{"compound": "WCl6 adsorbed at the hydroxylated (001) surface of anatase TiO2, with a terminal OH density of 4.7 nm⁻²", "system": "not dissociated, surface concentration 0.78E14 cm-2", "method": "r2SCAN+rVV10", "remark": "not checked against measurements; the real surface's reconstruction is left out", "E_ad (negative values indicate attraction to the surface) [eV]": -0.56}
{"compound": "Ru(PF3)5(ads) on I-precovered Ru(0001) with an I areal density of 2.5 × 10^14 cm⁻²", "system": "slab area 1.59 × 10⁻¹⁴ cm² per cell", "method": "r2SCAN+rVV10//rev-vdW-DF2", "remark": "the same calculation in rev-vdW-DF2 missed its lab check on clean surfaces; the layer has a lower arrangement that the search missed; the search may have missed a lower arrangement of the layer", "adsorption energy, with more negative values meaning stronger binding [eV]": -0.97, "adsorption energy relative to that on the clean surface (positive = destabilized) [eV]": -0.18}
{"compound": "CO on an amorphous InGaZnO4 film surface with [OH] = 6.9 nm⁻²", "system": "not dissociated, surface concentration 0.86E14 cm-2", "method": "HSE06-D3//r2SCAN+rVV10", "remark": "not checked against measurements; one small patch, and a learned potential made the glass; the surface is metastable, as it has a lower form; at best metastable, as a reacted form is lower in r2SCAN+rVV10; a bond of the surface opens", "E_ad (negative values indicate attraction to the surface) [eV]": -0.45}
{"compound": "AlHMe2 adsorbed on Si(100)-(2×1), with one H on each dimer atom", "system": "not dissociated, surface concentration 0.85E14 cm-2", "method": "r2SCAN+rVV10", "remark": "not checked against measurements; counts from the monomer, though the vapour can be largely dimers; at best metastable, as a reacted form is lower in r2SCAN+rVV10", "E_ad (negative values indicate attraction to the surface) [eV]": -0.69}